With RPBE//r²SCAN+rVV10, we obtain for the reaction GeH3CH3(g) → GeH2CH3* + H* (dissociative adsorption) at the two atoms of one dimer (bare Si and bare Si) on otherwise Cl-terminated Si(001)-(2×1) (in-plane supercell area 2.36 nm²) (remark: not checked against measurements) an adsorption energy before reaction (negative if bound) of -0.19 eV and a reaction energy (from the separated reactants to the product) of -1.79 eV.
Calculations on the etch step (*N)2SiF2 + HCOOH(g) → (*N)SiF2(OCHO) + *NH (HCOOH breaking the Si-N back bond; once the site has reacted with 1 HF; the site also has a dative bond to *NH2) on β-phase Si3N4 (0001) surface functionalized with NH2 at 6.0 groups/nm² and NH at 6.0 groups/nm² (A_cell = 1.50 nm²) with r²SCAN+rVV10 (remark: not checked against measurements) yield an adsorption energy before reaction (negative if bound) of -0.88 eV.
With HSE06-D3(BJ)//r²SCAN+rVV10 with a CCSD(T) cluster correction, we obtain for the etch step (*O)SiF3 + HCl(g) → *OH + SiClF3(g) (HCl breaking the last Si-O back bond; once the site has reacted with 1 HF) on amorphous SiO2 with 4.1 F per nm² (at the Si that starts bonded to F at 1.56, F at 1.57, F at 1.57 and O at 1.61 Å, whose 1.61 Å bond breaks, 1.45 nm² cell) (remark: not checked against measurements; one patch of a glass that a learned potential made; one site of one small amorphous model; the surface is metastable, as it has a lower form) an adsorption energy before reaction (negative if bound) of -0.16 eV, a reaction energy (from the separated reactants to the separated products) of 0.35 eV, a reaction energy (from the separated reactants to the adsorbed products, before desorption) of 0.01 eV and a desorption energy of the gaseous product of 0.35 eV.
With rev-vdW-DF2//r²SCAN+rVV10, we obtain for the etch step (*Si)SiCl3 + HCl(g) → *SiH + SiCl4(g) (HCl breaking the last Si-Si back bond; once the site has reacted with 2 Cl2) on Si0.5Ge0.5(100)(2×1) with one Cl per dimer atom (1.22 nm² slab cell) (remark: not checked against measurements; includes the strain of a crowded layer; one random arrangement of the alloy) an adsorption energy before reaction (negative if bound) of -0.20 eV.